Calculated properties

In6As5N (P31m); PET-OMat-S+D3(BJ) (machine-learned potential); incompressibility 60 GPa
Cd3HgSTe3 (Ima2); Stillinger-Weber (force field); incompressibility 47 GPa
rock-salt TaC (Fm-3m); GGA-PBEsol; incompressibility 351 GPa [experiment: bulk modulus 330 GPa]
bismuth manganese scandium oxide BiMn2ScO6 (R3); CHGNet 0.3.0 (machine-learned potential); incompressibility 114 GPa
AuGaAsCl (I2_12_12_1); MACE-MPA-0 (machine-learned potential); incompressibility 23 GPa
VTaTe4 (P2/m); PET-OMat-S (machine-learned potential) (remark: doubtful: it relaxed to a cell whose proportions differ from the given one's by over 8%); incompressibility 15 GPa
Ti2SnSiO8 (Pmmm); rigid-ion Morse (force field); incompressibility 242 GPa
aluminum arsenide AlAs (Pa-3); DFT-LDA; incompressibility 74 GPa [experiment: AlAs (zincblende, F-43m): bulk modulus 77 GPa]
magnesium zinc oxide MgZn6O7 (Cm); rigid-ion Morse (force field); incompressibility 147 GPa
In5GaP6 (P31m); PET-OMAD-S (machine-learned potential); incompressibility 66 GPa
rocksalt CdSe, started as rocksalt; revPBE+D3(BJ); incompressibility 71 GPa [experiment: bulk modulus 74 GPa (6-coordinate, high-pressure phase)]
Sr2SeSO2 (Cc); SevenNet-0 (machine-learned potential); incompressibility 44 GPa
cuprite (Cu2O); r2SCAN meta-GGA; incompressibility 127 GPa [experiment: bulk modulus 111.96 GPa (Cu2O type, adiabatic, Hill average from single-crystal elastic constants, ultrasonic pulse)]
ReSTe (R3m); DFT-LDA; incompressibility 64 GPa
mercury selenide HgSe2 (Pa-3); PET-OMAD-S (machine-learned potential); incompressibility 50 GPa
cubic diamond (C); DFT-LDA; incompressibility 463 GPa [experiment: bulk modulus 442 GPa (diamond, isothermal)]
MgSeO4 (Cmcm); GGA-PBEsol; incompressibility 63 GPa
GeSi3O8 (P2/m); rigid-ion Morse (force field); incompressibility 298 GPa
Fe3Co2Ni2 intermetallic (Cm); MACE-MPA-0 (machine-learned potential); incompressibility 188 GPa
calcium silicide CaSi2 (P4_332); PET-OMat-S (machine-learned potential); incompressibility 66 GPa
magnesium mercury telluride MgHgTe2 (P4/mmm); MACE-MPA-0 (machine-learned potential); incompressibility 41 GPa
Al3PAsSb (Imm2); MACE-MPA-0 (machine-learned potential); incompressibility 74 GPa
cadmium mercury telluride CdHgTe2 (P3m1); SevenNet-0 (machine-learned potential); incompressibility 34 GPa
ThNi4Al8 (I4/mmm); r2SCAN meta-GGA; incompressibility 137 GPa